When tetragonal InAl2PAs2 (100) (space group I-4m2) (8.1 Å thick film) is calculated with DFT-PBEsol, the average nearest-neighbor distance is 2.431 Å, the z_max − z_min of the slab's atomic positions is 6.718 Å and the separation of the closest pair of atoms is 2.342 Å.